First-principles data

With DFT (r2SCAN), we obtain for Hf2CuBeAl2 in C2/m a volumetric mass density of 8.67 g/cc, an energy relative to competing phases of 56 meV/atom, a cohesive energy per atom of 4.97 eV atom⁻¹ and a D(EF) of 0.57 per eV per atom.
With a learned potential (on structures that it relaxed and DFT didn't), we obtain for calcium iridium silicide (CaIrSi) in P4/nmm (ion: Ca, by: vacancy, directions: 1) a diffusion barrier of calcium vacancies along the easiest route, computed with a machine-learning force field (MLFF) of 1.31 eV.
Calculations on potassium lanthanum indium oxide (KLa2InO5) in I4/mcm with DFT (r2SCAN) yield a volumetric mass density of 5.77 g/cc, an energy relative to competing phases of 115 meV/atom and a cohesive energy per atom of 5.55 eV atom⁻¹.
With DFT (r2SCAN), we obtain for Ni2Pt2H in R-3m a shear modulus μ of 86 GPa and an E of 231 GPa.
Calculations on CoI2LuSbSc in R3m with r2SCAN+rVV10 yield an enthalpy of formation of -1.02 eV atom⁻¹.
With DFT (r2SCAN), we obtain for hafnium iridium zinc antimonide (Hf3Ir2ZnSb4) in I-42d a bulk modulus of 132 GPa.
Calculations on cobalt silicide (Co4Si) in P-1 with DFT (r2SCAN) yield a magnetization M of 1.23 μ_B/atom.
With DFT (r2SCAN), we obtain for zircon-type BO4Ta a bulk modulus of 300 GPa.